First-principles data

We ran vdW-DF-cx on In1 Nb1 Zr2 (space group P4/mmm, No. 123) and found that its volume is 20.7 Å³ per atom.
When ScBiSb2Se2Te4 (space group Pm) (+0.5% biaxial strain in the (010) plane) is calculated with r²SCAN+D3(BJ), the longest distance from Bi to its first shell of neighbours is 3.243 Å and the strain normal to the (010) plane is -0.208 %.